Simulation summary

| formula | space group | method | result |
|---|---|---|---|
| KCuRhBr6 | C2 | r2SCAN+U+rVV10 | electrons per atom (filled shells, Br 4p) 5.4; band centre from the valence band top (filled shells, Br 4p) -2.28 eV |
| La8CO4N3 | R-3m | r2SCAN | electrons per atom (filled shells, La 5d) 1.5; band centre from the Fermi level (filled shells, La 5d) -2.84 eV; electrons per atom (filled shells, La 4f) 0.2; band centre from the Fermi level (filled shells, La 4f) -2.74 eV; electrons per atom (filled shells, C 2p) 3.1; band centre from the Fermi level (filled shells, C 2p) -1.45 eV |